First-principles data

[HSE06 on r²SCAN geometries] am-InGaZnO4, Zn atom (bonded to 4 O; 3.43 Å from the defect) at interstitial H (charge -1; as a hydroxyl; nearest metals Zn at 2.6 Å, Zn at 2.7 Å, In at 2.7 Å, Ga at 3.1 Å and Ga at 3.3 Å) (remark: such values missed their lab check; a learned potential made the glass; metals trap two of the electrons, and in HSE06 such forms are almost never as stable as charge +1; includes a lasting rearrangement of the glass): nuclear quadrupole coupling constant C_Q of ⁶⁷Zn = 24.7 MHz